Simulation summary

compound & system & method & remark & Bader electron transfer from the defect to the electrode & Bader effective charge of the N atom (negative = electrons gained) [e] \\
\hline
interstitial N in a stack of amorphous HfO$_2$ between TiN(111) electrodes with 5.2 extra O per nm² & interface 1, 1.6 Å from the electrode's surface plane, 8.6×10¹³ /cm² & DFT-PBEsol & one site in one model; the defect moves or rebonds away from this site & -0.38 & -1.68 \\